First-principles data

Task: estimate the PBE+D3(BJ) result for Ta substituting for Zr in ZrCl3 [P63/mcm] (1 in 6) (remark: doubtful).
Answer: average DOS within approximately ±0.4 eV of the Fermi level 0.399 states/eV per atom

Q: What does DFT-PBE give for a (001)-oriented α-cristobalite germanium dioxide surface [#92] (thickness t = 9.1 Å)?
A: The EA is 6.1 eV.